1. AlNi2 (space group Cmc21, #36), at 2.5 gigapascals: r²SCAN (remark: without LO-TO splitting) highest zone-center phonon frequency 379 cm-1
2. ordered Ga0.5Al0.5Te0.5S0.5 (space group P3m1, #156): PET-OMAD-S+D3(BJ) (machine-learned potential) lowest optical phonon at the zone centre (negative if imaginary) 25.63 cm⁻¹
3. ordered Cd0.5Hg0.5Se0.5Te0.5 (space group Pm, #6): r²SCAN lowest optical phonon at the zone centre (negative if imaginary) 17.62 cm⁻¹
4. RbCsSF6 (space group P3m1, #156): r²SCAN formation energy -2.26 eV/atom
5. ordered SnS0.25Te0.75 (space group R-3m, #166), ε_[11-20] = -1%, uniaxial: r²SCAN lattice constant c 43.11 Å, density 6.145 g/cm³, mean distance to the nearest neighbour 3.081 Å, shortest distance from S to its first shell of neighbours 2.946 Å, longest distance from S to its first shell of neighbours 2.972 Å, mean transverse strain 0.332 %
6. IrTi2 (space group I4/mmm, #139): HSE theoretical band gap 0.00 eV
7. ordered Cd0.5Zn0.5Se0.25Te0.75 (space group R3m, #160): GGA-PBEsol bulk modulus 48 GPa
8. HfLaNaO4 (space group P4/nmm, #129): GGA-PBEsol volume 14.7 Å³/atom
9. Sc2SrSe4 (space group Fd-3m, #227): r²SCAN lowest optical phonon at the zone centre (negative if imaginary) 61.71 cm⁻¹, mean electronic relative permittivity 5.928, long-wavelength refractive index (mean over directions) 2.435, birefringence (extraordinary less ordinary index) 0.000
10. InLaS2 (space group P63/mmc, #194): MACE-MPA-0 (machine-learned potential) bulk modulus 29 GPa
11. InAlO3 (space group R3m): PET-OMAD-S (machine-learned potential) (remark: without LO-TO splitting) highest zone-center phonon frequency 640 cm-1
12. ordered As2Se1.5Te1.5 (space group Cm, #8), -3% biaxial strain parallel to (100), zero out-of-plane strain: GW (G₀W₀@r2SCAN) theoretical smallest direct gap 0.647 eV
13. Ga2AlK3O6 (space group C2/m, #12): MACE-MPA-0 (machine-learned potential) shear modulus (Hill average) 61.62 GPa, Young's modulus (Hill average) 155.6 GPa, Poisson's ratio (Hill average) 0.263, longitudinal speed of sound in a polycrystal 6.662 km/s, transverse speed of sound in a polycrystal 3.780 km/s, elastic Debye temperature 543.8 K
14. PtZn (space group Pm-3m, #221): GGA-PBEsol (remark: without LO-TO splitting) highest zone-center phonon frequency 190 cm-1
15. BiIn4CaSb (space group Cm, #8): r²SCAN (remark: doubtful: it relaxed to a cell whose proportions differ from the given one's by over 8%) volume 28.0 Å³/atom
16. In4GaP3Bi2 (space group Imm2, #44): r²SCAN density 5.919 g/cm³, mean distance to the nearest neighbour 2.633 Å, lattice constant a 4.322 Å, lattice constant b 4.356 Å, lattice constant c 30.99 Å, mean distance from the Bi site to its 4 nearest neighbours 2.815 Å
17. AgCuAl2Se4 (space group I-42m): GGA-PBEsol formation energy -0.56 eV/atom
18. ordered Ga0.5Al0.5N (space group P3m1, #156): GLLB-SC hole mass (harmonic mean over directions) 0.920 m_e
19. ordered Ti2Se0.5S0.5 (space group P-6m2, #187), fixed Hf4SeS cell: LDA theoretical band gap 0.00 eV
20. Pd2Mo (space group Immm, #71): HSE volume 14.6 Å³/atom
21. Ge2P2Te5 (space group P-3m1, #164): BEEF-vdW theoretical band gap 0.33 eV
22. Ca3BSbO3 (space group P63/mmc, #194): PET-OMat-S (machine-learned potential) bulk modulus 58 GPa
23. Cu4MnMgSi2S8 (space group Pm, #6): HSE net magnetic moment 0.31 μB/atom
24. ordered InSe0.5S0.5 (space group Cm, #8), ε_[010] = -1%, uniaxial: HSE06+D3(BJ) theoretical band gap 1.91 eV
25. ordered Sn0.5Ge0.25Si0.25 (space group R3m, #160): GFN1-xTB (tight binding) (remark: without LO-TO splitting) highest zone-center phonon frequency 351 cm-1
26. Tl2Ba2O5 (space group Ima2, #46), +2.4% biaxial strain parallel to (001), zero out-of-plane strain: HSE theoretical band gap 0.00 eV
27. PdCo3Ni2 (space group P-6m2, #187), -0.5% isotropic strain within the (11-20) plane: optB88-vdW net magnetic moment 1.12 μB/atom
28. RbPbSbCl6 (space group P312), at 1.5 GPa: r²SCAN change in volume -9.847 %
29. Mg3Zn2O5 (space group Immm): revTPSS (remark: doubtful: it includes the strain energy of another functional's geometry) formation energy -2.21 eV/atom
30. Zr6CN5 (space group P-31m, #162): r²SCAN density of states within about 0.4 eV of the Fermi level 0.255 states/eV per atom
31. In2WTi3 (space group P4/mmm, #123): r²SCAN phonon-limited resistivity at 300 K 93.5 μΩ cm
32. Au2MgSr (space group P4/mmm, #123): MS-B86bl volume 22.9 Å³/atom